{"compound": "(112̄0) InGaAlAs₃ surface", "space_group": "#156", "system": "8.2 Å thin film", "method": "DFT (PBEsol)", "ionization energy [eV]": 5.11}
{"compound": "Li₄NiPdAs₄", "space_group": "#12", "method": "DFT (PBEsol)", "mean density of states in a window of roughly ±0.2 eV centred on E_F [states/eV per atom]": 0.196}
{"compound": "(112̄0) CuFe surface", "space_group": "#166", "system": "8.7 Å thin film", "method": "DFT (PBEsol)", "surface formation energy [J/m^2]": 2.27}
{"compound": "(112̄0) HfZr surface", "space_group": "#187", "system": "6.3 Å thin film", "method": "DFT (PBEsol)", "mean distance to the closest neighbouring atom [angstrom]": 2.975, "height difference between the highest and lowest nuclei in the film [angstrom]": 4.463, "min. internuclear distance [angstrom]": 2.972}
{"compound": "Ge₃Si₇", "space_group": "#8", "system": "Ga atom occupying a Si lattice site (site 6 of 7), 1 of 21 replaced", "method": "DFT-LDA", "remark": "doubtful", "substitutional energy [eV]": 0.47}
{"compound": "(112̄0) CoPd surface", "space_group": "#166", "system": "6.7 Å thin film", "method": "DFT (PBE)", "net magnetization [Bohr magnetons per atom]": 1.11}
{"compound": "ScAlIn₂O₆", "space_group": "#146", "method": "MACE-MPA-0+D3(BJ) (machine-learned potential)", "modulus of rigidity (Hill average) [GPa]": 83.60, "VRH Young's modulus [GPa]": 216.8, "highest Γ-point phonon frequency of the simulation cell [1/cm]": 647.6, "ScInO₃–AlInO₃ mixing energy (R3c endmembers as reference) [meV/atom]": 12.84, "Poisson's ratio (Voigt–Reuss–Hill average)": 0.297, "speed of sound (longitudinal, polycrystalline) [km s⁻¹]": 7.063}
{"compound": "W₃Mo", "space_group": "#166", "system": "biaxial ε_∥ = +1% in (0001) ∥ {111}_cubic", "method": "r2SCAN meta-GGA", "remark": "doubtful", "mean density of states in a window of roughly ±0.4 eV centred on E_F [states/eV per atom]": 0.468}
{"compound": "PtNi₂", "space_group": "#164", "system": "Ag atom occupying a Ni lattice site, -3% (0001) biaxial strain ({111} of the parent cubic lattice), 25% Ag-doped", "method": "rSCAN", "mean density of states in a window of roughly ±0.4 eV centred on E_F [states/eV per atom]": 0.954, "spin polarization ratio near the Fermi energy [%]": -66.33, "total magnetic moment per cell [μ_B]": 2.462, "highest spin magnetic moment among all atomic sites [μ_B]": 0.847}
{"compound": "Y₂Sc₂AlGaN₆", "space_group": "#5", "method": "DFT (PBEsol)", "remark": "doubtful: the cell and its end members may not have kept one structure", "YScAlN₃–YScGaN₃ mixing energy (Imm2 endmembers as reference) [meV/atom]": -3.136}
{"compound": "Sn₃GeO₈", "space_group": "#71", "system": "N atom occupying an O lattice site (site 3 of 3), 1 of 16 replaced", "method": "AM05", "remark": "doubtful", "total magnetic moment per cell [μ_B]": 1}
{"compound": "SnCdTe₂", "space_group": "#166", "system": "neutral Cd vacancy, 28-atom supercell, referenced to the pure elements", "method": "PET-MAD-S 1.6 (machine-learned potential)", "defect formation enthalpy ΔH_f [eV]": 0.74}